Simulation summary

Q: What does r²SCAN+rVV10 give for a bilayer of α-In2Se3-type In2S3 (fourfold side down) on α-In2Se3-type In2S3 (fourfold side up) sliding from AcBbA BcCaB to AcBbA CaAbC stacking (at +2% biaxial strain, sites lettered from the bottom, anions in capitals) (remark: this method missed its lab check; a layer's own planes slip at some shifts, so it may keep its form only by symmetry)?
A: The shear domain wall width (Frenkel-Kontorova model) is 3.25 nm.

Q: What does LDA give for AbbA BccB → AbbA CaaC sliding of GaSe-type In₂SeTe (Se-In-In-Te from the bottom) on GaSe-type In₂SeTe (Te-In-In-Se from the bottom) (sites labeled bottom to top, uppercase for anions and lowercase for cations) (remark: the same calculation in r2SCAN+rVV10 missed its lab check)?
A: The shear domain wall width (Frenkel-Kontorova model) is 2.87 nm.